formula & space group & case & theory & remark & enthalpy of formation [eV/atom] \\
\hline
Mg2Cd4S4TeSe & Cm & - & r²SCAN-L & - & -0.9 \\
MgSnGe2O7 & C2 & - & r²SCAN & - & -2.0 \\
SrLaAgTe3 & No. 11 & - & WC & doubtful: it includes the strain energy of another functional's geometry & -1.3 \\
ScZr2P & Cmcm & - & r²SCAN+SOC & - & -0.9 \\
HfTaNb4N6 & No. 187 & - & HSE & - & -1.3 \\
CaLaAgTe3 & P21/m & - & PET-OMat-S+D3(BJ) (machine-learned potential) & - & -1.3 \\
Mg12PdIn3 & P4/mmm & - & r²SCAN & - & -0.2 \\
RhTeBr & No. 156 & - & PET-OMat-S+D3(BJ) (machine-learned potential) & - & -0.5 \\
Ca3Pd2As4 & No. 12 & - & GGA-PBEsol & - & -0.9 \\
Y2NiZn & No. 225 & - & LDA & doubtful: it includes the strain energy of another functional's geometry & -0.3 \\
Ti3GaC & No. 12 & - & PET-MAD-S 1.6 (machine-learned potential) & - & -0.7 \\
IrAl6Si2 & P-62m & - & PET-OMat-S (machine-learned potential) & - & -0.3 \\
Ba2SrWO6 & No. 12 & - & WC & doubtful: it includes the strain energy of another functional's geometry & -2.9 \\
Sr2Ca2S3O & No. 44 & - & HSE & - & -2.3 \\
Hf3Ti2S5Se5 & Cm & sheet, 1 layer & PET-MAD-S 1.6 (machine-learned potential) & doubtful: it includes the strain energy of another functional's geometry & -1.5 \\
Y4CSeS & No. 74 & - & LDA & doubtful: it includes the strain energy of another functional's geometry & -1.3 \\
ordered GeS0.5Se0.5 & No. 14 & 2D slab, 1 monolayer & r²SCAN+rVV10 & doubtful: it relaxed to a cell whose proportions differ from the given one's by over 8% & -0.1 \\
ordered PbSe0.4Te0.6 & No. 139 & - & r²SCAN & - & -0.6 \\
Ta5Nb4Pd & No. 123 & - & rev-vdW-DF2 & doubtful: it includes the strain energy of another functional's geometry & -0.1 \\
Li3Lu3SeS5 & No. 8 & - & r²SCAN+rVV10 & - & -2.1 \\
Cu2CdSiSe4 & No. 39 & - & LDA & doubtful: it includes the strain energy of another functional's geometry & -0.3 \\
MgZn3C4N8 & R-3m & - & PET-OMat-S (machine-learned potential) & - & -0.2 \\
ordered In4.5Ga0.5Pb & No. 47 & - & PET-OMAD-S (machine-learned potential) & doubtful: it relaxed to a cell whose proportions differ from the given one's by over 8% & 0.0 \\
Hf2ZrCoCu2Al3 & No. 38 & - & WC & doubtful: it includes the strain energy of another functional's geometry & -0.5 \\